Computed values

Formula	Space group	Functional	Imaginary part of the interband dielectric function at 3 eV	Imaginary part of the interband dielectric function at 5 eV
Ti2Ni3Sn2	R3m	DFT (r2SCAN)	20	8.0